{"formula": "MnFe2PdNi2", "sg": "Cm", "xc": "DFT (PBEsol)", "lattice constant a [Å]": 8.034, "cell parameter along the b axis [Å]": 3.639, "lattice parameter c [Å]": 5.122, "ρ_calc [g cm⁻³]": 9.105, "average distance from each atom to its closest neighbor [Å]": 2.471, "conventional unit cell angle β [°]": 108.0}
{"formula": "CdHgZnTe3", "sg": "P3m1", "xc": "DFT (PBE)", "lattice constant a [Å]": 4.582, "lattice parameter c [Å]": 11.27, "ρ_calc [g cm⁻³]": 6.169, "average distance from each atom to its closest neighbor [Å]": 2.776}
{"formula": "LiSrTiH6", "sg": "F-43m", "case": "ε_[111] = -3%, uniaxial", "xc": "DFT (PBEsol)", "lattice constant a [Å]": 7.560, "ρ_calc [g cm⁻³]": 2.285, "average distance from each atom to its closest neighbor [Å]": 1.933, "minimum distance from Li to its nearest neighbors [Å]": 1.886, "longest Li–neighbour distance in the first coordination sphere [Å]": 1.991, "average lateral strain [%]": 1.183}
{"formula": "Ge2SiN4", "sg": "Pm", "xc": "DFT (PBEsol)", "lattice constant a [Å]": 7.903, "cell parameter along the b axis [Å]": 3.026, "lattice parameter c [Å]": 7.913, "ρ_calc [g cm⁻³]": 4.640, "average distance from each atom to its closest neighbor [Å]": 1.785, "conventional unit cell angle β [°]": 119.8}